Simulation summary

According to HSE06, an O vacancy with added 2 F near the interface of amorphous HfO2 on amorphous InGa3Zn2O8 (1.0 Å into the amorphous HfO2 from interface 1) (remark: one site in one model; this method missed its lab check) has an isotropic O-17 hyperfine coupling of the atom with the most spin (charge state +1) of -62.1 MHz.

According to HSE06, an In vacancy with added H near the interface of amorphous Al2O3 on bixbyite In2O3(001) (3.7 Å into the bixbyite In2O3 from interface 1) (remark: one site in one model; this method missed its lab check) has an isotropic O-17 hyperfine coupling of the atom with the most spin (charge state +1) of -52.1 MHz.

According to HSE06, interstitial O near the interface of amorphous HfO2 on amorphous In3GaZn2O8 (1.0 Å into the amorphous HfO2 from interface 1, bonded to 1 In + 2 O at charge +2, bonded to 1 Hf + 1 In + 1 Zn at charge -2) (remark: one site in one model; this method missed its lab check) has an isotropic O-17 hyperfine coupling of the atom with the most spin (charge state -1) of -46.1 MHz.

At the HSE06 level, a Ga vacancy with added H near the interface of amorphous SiO2 on amorphous InGaZnO4 (model 2) (2.4 Å into the amorphous InGaZnO4 from interface 1) (remark: one site in one model; this method missed its lab check) shows an isotropic O-17 hyperfine coupling of the atom with the most spin (charge state +2) of -42.2 MHz.

At the HSE06 level, O interstitial near the amorphous Al2O3/amorphous InGaZn4O7 interface (7.0 Å into the amorphous InGaZn4O7 from interface 2, bonded to 1 In + 3 Zn at charge +2, bonded to 1 Ga + 2 In + 1 Zn at charge -2) (remark: one site in one model; the defect moves or rebonds away from this site; this method missed its lab check) shows an isotropic O-17 hyperfine coupling of the atom with the most spin (charge state -1) of -42.4 MHz.

According to HSE06, an O dangling bond (backed by one Si) near the interface of SiO2 on Si0.75Ge0.25(001) strained to Si (5.4 Å into the amorphous SiO2 from interface 1) (remark: one site in one model; a charge may be bound only by the small cell; has a partly filled orbital; this method missed its lab check) has an isotropic O-17 hyperfine coupling of the atom with the most spin (charge state 0) of -22.2 MHz.

According to HSE06, O interstitial near the amorphous Al2O3/amorphous InGa3Zn2O8 interface (2.9 Å into the amorphous Al2O3 from interface 2, bonded to 4 Al at charge +2, bonded to 3 Al at charge -2) (remark: one site in one model; this method missed its lab check) has an isotropic O-17 hyperfine coupling of the atom with the most spin (charge state +1) of -49.1 MHz.

At the HSE06 level, O interstitial near the amorphous Al2O3/amorphous InGaZnO4 interface (0.5 Å into the amorphous InGaZnO4 from interface 1, bonded to 1 O at charge +2, bonded to 2 Ga + 1 Zn at charge -2) (remark: one site in one model; this method missed its lab check) shows an isotropic O-17 hyperfine coupling of the atom with the most spin (charge state +1) of -56.6 MHz.

At the HSE06+D3(BJ) level, a terminal O atom attached to only one Hf near the a-HfO2/monolayer WS2 heterointerface (2.0 Å into the amorphous HfO2 from interface 1) (remark: one site in one model; this method missed its lab check) shows an isotropic O-17 hyperfine coupling of the atom with the most spin (charge state 0) of -49.7 MHz.

At the HSE06 level, O interstitial near the amorphous HfO2/amorphous InGaZnO4 interface (1.4 Å into the amorphous InGaZnO4 from interface 1, bonded to 1 O at charge +2, bonded to 1 Ga + 3 Zn at charge -2) (remark: one site in one model; this method missed its lab check) shows an isotropic O-17 hyperfine coupling of the atom with the most spin (charge state +1) of -49.1 MHz.

At the HSE06 level, an interface-adjacent O interstitial in the Al2O3/GaN(0001) heterostructure (3.1 Å into the amorphous Al2O3 from interface 1, the Ga face, (0001), of GaN against Al2O3, bonded to 2 Al + 1 O at charge 0, bonded to 3 Al at charge -2) (remark: one site in one model; this method missed its lab check) shows an isotropic O-17 hyperfine coupling of the atom with the most spin (charge state -1) of -54.9 MHz.

According to HSE06, a Si dangling bond (backed by one Ge, one O and one Si) with added O near the interface of HfO2/SiO2 on Si0.75Ge0.25(001) strained to Si (0.6 Å into the Si0.75Ge0.25 from interface 1, the upper (001) face of Si0.75Ge0.25 against SiO2) (remark: one site in one model; this method missed its lab check) has an isotropic O-17 hyperfine coupling of the atom with the most spin (charge state 0) of -10.6 MHz.

At the HSE06 level, indium vacancy with 2 incorporated hydrogen atoms near the interface of amorphous Al2O3 on amorphous In3GaZn2O8 (2.3 Å into the amorphous In3GaZn2O8 from interface 1) (remark: one site in one model; this method missed its lab check) shows an isotropic O-17 hyperfine coupling of the atom with the most spin (charge state 0) of -41.5 MHz.

At the HSE06 level, O interstitial near the amorphous HfO2/amorphous SiO2 interface (0.3 Å into the amorphous HfO2 from interface 2, bonded to 2 O at charge +2, bonded to 1 Hf + 1 Si at charge -2) (remark: one site in one model; the defect moves or rebonds away from this site; this method missed its lab check) shows an isotropic O-17 hyperfine coupling of the atom with the most spin (charge state -1) of -33.1 MHz.